Computed values

HSE06 predicts that rubidium copper chloride (Rb2CuCl3) in I4/mmm, no. 139 has a CBM effective mass of 0.45 mₑ.
TASK predicts that C4H11NO2Te in Pmn21, no. 31 has a CBM effective mass of 1.20 mₑ.
r2SCAN predicts that CsRbK2Sr4Bi4 in I4mm has a CBM effective mass of 0.19 mₑ.
optB88-vdW predicts that M'-YTaO4 in P2/c (+2.4% shear strain between [010] and [001]) has a CBM effective mass of 1.72 mₑ.
rev-vdW-DF2 predicts that antimonselite (Sb2Se3) (+3% shear strain between [001] and [010]) has a CBM effective mass of 0.40 mₑ. In experiments on unstrained Sb2Se3 (Pnma), the electron mass is 2.2 m_e.
LDA predicts that sodium mercury phosphide (Na4HgP2) in R-3m, no. 166 (-1.5% uniaxial strain along [0001]) has a CBM effective mass of 0.21 mₑ.
PBEsol predicts that cesium lutetium cadmium selenide (CsLuCdSe3) in Cmcm, no. 63 has a CBM effective mass of 0.21 mₑ.
HSE06 predicts that potassium strontium phosphide (KSrP) in P4/nmm, no. 129 has a CBM effective mass of 0.28 mₑ.